MgZn2Se3 in Cc was studied in DD-r2SCANH with spin-orbit coupling, where its excess of the least direct gap over the band gap by DD-r2SCANH equals 0.00 eV.